Compound; Symmetry; Case; Method; Remark; Result
AlN2Sc (110) surface; P4/nmm; 10.8 Å thick film; PBEsol; -; electron affinity 3.01 eV
Al4Cu2Ti3 (010) surface; C2/m; 8.5 Å thick film; BEEF-vdW; doubtful: it includes the strain energy of another functional's geometry; surface energy 1.75 J/m²